Simulation summary

wurtzite gallium nitride (space group #186), germanium–magnesium complex (Ge(Ga)–Mg(Ga)), q = 0 / r2SCAN / net atomic charge from Bader analysis for one N atom 3.4 Å from the center of the defect: -1.72 e / net atomic charge from Bader analysis for one Ga atom 3.5 Å from the center of the defect: 1.61 e / mean QTAIM charge q(Ga) of 3 atoms 4.2 Å from the centre of the defect: 1.61 e / net atomic charge from Bader analysis for one Ga atom 4.8 Å from the center of the defect: 1.61 e
wurtzite AlN (space group P63mc), Mg on Al's site next to Ti on Al's site, charge 0, atom: N with 1 Ti at 1.87 Å, 2 Al at 1.88 Å and 1 Mg at 2.07 Å, 1.9 Å from the defect / r2SCAN / ground-state partial charge on nitrogen from Bader analysis: -2.04 e / change in N Bader charge relative to the perfect crystal: 0.36 e